crystal, system, functional, remark, "E_TS − E_IS, with the adsorbed reactant as initial state [eV]"
reaction Ru(hfac)* → Ru* + hfac* on Ru(0001), hfac: hexafluoroacetylacetonate, RPBE//rev-vdW-DF2, an earlier saddle may be higher, 0.20
decomposition of surface-bound MoOF3 to surface-bound MoF3 and oxygen adatom on Mo(110), -, rev-vdW-DF2, this method missed its lab check; the saddle has no imaginary mode on a rigid slab; an earlier saddle may be higher, 0.38